Calculated properties

crystal	case	theory	remark	result
an O vacancy near the interface of orthorhombic Hf0.5Zr0.5O2(100) on amorphous Al2O3	0.8 Å into the orthorhombic Hf0.5Zr0.5O2 from interface 1, total charge 0, reaction: the O vacancy + H2 → 2 H on its cations	r²SCAN + transition-state theory with a kT/h prefactor	one path at one site in one model; the bonds that change differ from those named; a carrier stays in the bands, so the reacting atoms have another charge; not checked against measurements	log10 of the zero-point-corrected reverse rate per second (at 125 °C) 7.5; log10 of the zero-point-corrected reverse rate per second (at 400 °C) 10.0
OH-terminated 4H-SiC(0001) (one OH per surface Si atom)	band of the rock of CH3 bonded to N (the higher in wavenumber of 2 such; 3 modes per cell) at the reacting site after the step O-H* + Hf(NMe2)4 → O-Hf(NMe2)3* + HNMe2, lateral cell size 1.0 nm²	rev-vdW-DF2	not checked against measurements; an idealized termination; the product may have lower forms	infrared intensity (per cell, field normal to the surface) 48 km/mol
In2O3:Tl (Ia-3, [Tl] = 4.8×10²⁰ cm⁻³, 1.56% of In sites)	neutral dopants periodically arranged on sites of symmetry 2 with 6-fold oxygen coordination, undoped lattice constants from r2SCAN, SOC omitted	LAK on r²SCAN geometries	not checked against measurements; another form is close in energy, and other methods may prefer it	shift on doping of the lowest level into which the valence band edge splits -0.008 eV; spectral weight of the lowest level into which the valence band edge splits 81 %; shift on doping of the second-lowest level into which the valence band edge splits 0.053 eV; spectral weight of the second-lowest level into which the valence band edge splits 18 %
amorphous In-Ga-Zn oxide (In:Ga:Zn = 2:3:1)	O atom (bonded to 1 In, 2 Ga and 1 Zn at 1.91 to 2.15 Å), defect-free, quenched sample 5	HSE06 on r²SCAN geometries	such values missed their lab check; a learned potential made the glass	quadrupole coupling C_Q of ¹⁷O -2.20 MHz
complex of hydrogen with silicon-site aluminum close to where SiO2 meets (001)-oriented Si	3.6 Å from interface 1 on the Si side	HISS	one site in one model; shallow levels aren't counted	stable charge across the gap of Si 0.00 e
thermal ALD of ZrAl3 on Al-terminated D023-ZrAl3(110) from ZrCpCl3, then Al(CH3)2Cl, then H2	doses: 10 Pa for 2 s then 100 Pa for 10 s then 100 Pa for 10 s, with 5 s purges	a mean-field microkinetic model on rev-vdW-DF2 (worse than guessing on published processes)	this model missed its lab check; the model has no sink for the precursor's carbon, so any that stays limits growth; no growth of ZrAl3, with solid C favoured; that may be false, as this functional puts deposition too far uphill	net Al growth per cycle (200 °C) 0.00 atoms/nm²; net Zr growth per cycle (200 °C) 0.00 atoms/nm²
B1 magnesium monoxide	B-Na pair (B_Mg–Na_Mg), global-minimum configuration found for each charge state	HSE06 hybrid DFT	not checked against measurements	transition level above valence band (+1/0) 0.31 eV; pressure coefficient of the transition level's height above the valence band (+1/0) -15 meV/GPa; pressure coefficient of the transition level's depth below the conduction band (+1/0) 80 meV/GPa
amorphous In-Ga-Zn oxide (In:Ga:Zn = 1:2:1)	Ga atom (bonded to 5 O at 1.82 to 2.01 Å), defect-free, quenched sample 8	r2SCAN meta-GGA	such values missed their lab check; a learned potential made the glass	quadrupole coupling C_Q of ⁷¹Ga -18.6 MHz; field-gradient asymmetry η 0.65